DFT results

Within HSE06+D3, defect stannite In₂HgTe₄ is found to have a G (polycrystalline average) of 17.4 GPa, a polycrystalline elastic modulus E of 44.5 GPa, a polycrystalline Poisson's ratio ν of 0.283, an elastic tensor component C11 of 49.1 GPa, an elastic tensor component C12 of 32.1 GPa and an elastic tensor component C13 of 25.0 GPa. Measurements on it find a C11 of 43.1 GPa (defect stannite, single crystal, 77 K or room temperature, ultrasonic pulse superposition), a C12 of 25.4 GPa (defect stannite, single crystal, 77 K, ultrasonic) and a C13 of 21.8 GPa (defect stannite, single crystal, 77 K or room temperature, ultrasonic pulse superposition).